Simulation summary

formula  system  method  remark  result
bare β-Ga2O3(010)  surface Ga atom (bonded to 3 O, and to C of the adsorbate; 0.1 Å above the adsorbate-free surface's top heavy atom; one of 2 alike) beside reacted AlMe3 (split into C2H6Al (on Ga and O) and CH3 (on Ga)), coverage 0.73 per nm²  PBEsol ΔSCF on r²SCAN+rVV10 geometries  its lab check passed, but had no case like this; the surface is metastable, as it has a lower form; its calibration, in a metal, may not carry over; other products may be lower  E_B(Ga 2p3/2) (adsorbate-free surface E_vac = 0, calibrated to one experimental line) 1122.73 eV
GaAs(110) (clean surface)  surface Ga atom (bonded to 3 As, and to O of the adsorbate; 0.5 Å below the adsorbate-free surface's top heavy atom) beside intact adsorbed H2O, coverage 0.74 per nm²  HSE06 ΔSCF on r²SCAN+rVV10 geometries  its lab check passed, but had no case like this; its calibration, in a metal, may not carry over  E_B(Ga 2p3/2) (adsorbate-free surface E_vac = 0, calibrated to one experimental line) 1122.05 eV
bare GaN(10-10)  surface Ga atom (bonded to 3 N, and to C of the adsorbate; 0.1 Å above the adsorbate-free surface's top heavy atom) beside intact adsorbed AlEt3, coverage 1.01 per nm²  HSE06 ΔSCF on r²SCAN+rVV10 geometries  its lab check passed, but had no case like this; its calibration, in a metal, may not carry over; at best metastable, as a reacted form is lower  E_B(Ga 2p3/2) (adsorbate-free surface E_vac = 0, calibrated to one experimental line) 1121.70 eV
anatase TiO2(001) hydroxylated to 4.7 terminal OH groups/nm²  Ga atom (bonded to 3 C, and to O of the surface) of intact adsorbed GaMe3, coverage 0.78 per nm²  r²SCAN ΔSCF on r²SCAN+rVV10 geometries  its lab check passed, but had no case like this; the real surface's full reconstruction is left out; its calibration, in a metal, may not carry over  E_B(Ga 2p3/2) (adsorbate-free surface E_vac = 0, calibrated to one experimental line) 1121.52 eV
In0.5Ga0.5As(110) (clean surface)  surface Ga atom (bonded to 2 As, and to O of the adsorbate; 0.8 Å below the adsorbate-free surface's top heavy atom) beside adsorbed atomic O, coverage 0.69 per nm²  r²SCAN ΔSCF on r²SCAN+rVV10 geometries  its lab check passed, but had no case like this; the alloy is an ordered stand-in; its calibration, in a metal, may not carry over; a bond of the surface opens  E_B(Ga 2p3/2) (adsorbate-free surface E_vac = 0, calibrated to one experimental line) 1122.07 eV
clean Pt(111)  Ga atom (in C2H5Ga; bonded to C, and to 3 Pt of the surface) of reacted GaEt3 (split into C2H5Ga (on Pt) and 2 × C2H5 (on Pt)), coverage 0.94 per nm²  PBEsol ΔSCF on r²SCAN+rVV10 geometries  its lab check passed, but had no case like this; its calibration, in a metal, may not carry over; other products may be lower  Ga 2p3/2 binding energy (referenced to the Fermi level, calibrated to one measured line) 1116.19 eV